{"formula": "tetragonal RhCd2", "sg": "P4/mmm", "case": "+1.6% biaxial strain in (001), no Poisson relaxation", "xc": "r2SCAN", "DOS within ~0.2 eV of EF [states/eV per atom]": 0.354, "average Fermi velocity [10⁵ m/s]": 7.546}
{"formula": "tetragonal MnAu2", "sg": "I4/mmm", "case": "at 10 gigapascals", "xc": "PBEsol", "DOS within ~0.2 eV of EF [states/eV per atom]": 0.305, "average Fermi velocity [10⁵ m/s]": 8.130, "spin polarization ratio near the Fermi energy [%]": 0.88, "maximum site-projected spin moment [Bohr magnetons]": 3.798, "experiment": "MnAu2 (CaC2 type, I4/mmm) at ambient pressure: ordered moment 3 μB (for Mn)"}
{"formula": "WC-type tantalum(III) nitride", "xc": "PW91+SOC", "DOS within ~0.2 eV of EF [states/eV per atom]": 0.024}
{"formula": "hexagonal TaAl2", "sg": "P6222", "case": "at 16 gigapascals", "xc": "LDA (VWN)", "DOS within ~0.2 eV of EF [states/eV per atom]": 0.680}
{"formula": "rhombohedral Ta2Nb2WC5", "sg": "R-3m", "case": "+2% biaxial strain in (0001), no Poisson relaxation", "xc": "r2SCAN", "remark": "doubtful: the k-mesh, or the interpolation on it, may be too coarse", "DOS within ~0.2 eV of EF [states/eV per atom]": 0.383}
{"formula": "TiNbNi4Al2", "sg": "R-3m", "case": "on the lattice of TiNbRu4Al2", "xc": "PBE", "DOS within ~0.2 eV of EF [states/eV per atom]": 0.906}
{"formula": "NiS", "sg": "R3m", "case": "on the lattice of NiSe", "xc": "LDA", "DOS within ~0.2 eV of EF [states/eV per atom]": 0.605}
{"formula": "Ta4VN5", "sg": "P-6m2", "case": "+1.6% biaxial strain in the (0001) plane", "xc": "SCAN", "DOS within ~0.2 eV of EF [states/eV per atom]": 0.059, "E_strain [meV atom⁻¹]": 12.21, "average in-plane stress (tensile positive) [GPa]": 12.07}
{"formula": "monoclinic PtMoTe4", "sg": "P2/m", "xc": "optB88-vdW", "DOS within ~0.2 eV of EF [states/eV per atom]": 0.705}
{"formula": "MnRuPtCo", "sg": "P4mm", "case": "on the lattice of MnFePtCo", "xc": "LDA", "DOS within ~0.2 eV of EF [states/eV per atom]": 1.420, "average Fermi velocity [10⁵ m/s]": 2.024, "spin polarization ratio near the Fermi energy [%]": -12.74, "maximum site-projected spin moment [Bohr magnetons]": 3.053}
{"formula": "A15 Nb3Si", "sg": "Pm-3n", "xc": "PBEsol", "DOS within ~0.2 eV of EF [states/eV per atom]": 1.295}
{"formula": "Be3ZnO3Te", "sg": "Pm", "xc": "PBE", "DOS within ~0.2 eV of EF [states/eV per atom]": 0.081}